DFT results

## reaction Rh(acac)(cod)* → Rh(acac)* + cod* on Rh(111) precovered with 3.8 NH per nm², 1.57 nm² cell, acac: acetylacetonate, cod: 1,5-cyclooctadiene
r2SCAN+rVV10//rev-vdW-DF2 results
remark: the same calculation in rev-vdW-DF2 missed its lab check on clean surfaces' barriers; the clean surface's value is doubtful; DFT didn't follow the whole path; the slab's lower magnetic state isn't used
energy of the transition state less that on the clean surface, both relative to the gas: 1.58 eV

## the reaction Mo((CH3)3CN)2(N(CH3)2)2* → Mo((CH3)3CN)2(N(CH3)2)* + N(CH3)2* on Mo(110) precovered with 24.0 B per nm², 1.75 nm² cell
optB88-vdW//rev-vdW-DF2 results
remark: the same calculation in rev-vdW-DF2 missed its lab check on clean surfaces' barriers; the search may have missed a lower arrangement of the layer; it binds differently on the clean surface
energy of the transition state less that on the clean surface, both relative to the gas: 0.31 eV

## reaction Ru(tmm)(CO)3* → Ru(CO)3* + tmm* on Ru(0001) precovered with 7.5 H per nm², 1.59 nm² cell, tmm: trimethylenemethane
r2SCAN+rVV10//rev-vdW-DF2 results
remark: the same calculation in rev-vdW-DF2 missed its lab check on clean surfaces' barriers; DFT didn't follow the whole path; the clean surface's value is doubtful
energy of the transition state less that on the clean surface, both relative to the gas: 0.35 eV